Q: What does r2SCAN with semicore states give for an O atom (bonded to 1 In, 1 Ga and 2 Zn at 1.89 to 2.37 Å) in InGaZnO4 quenched into the amorphous state at 270 K ps⁻¹ (defect-free, quenched sample 5) (remark: such values missed their lab check; a learned potential made the glass; the sign means little, as η is near 1)?
A: The ¹⁷O quadrupole coupling constant (C_Q) is -1.61 MHz.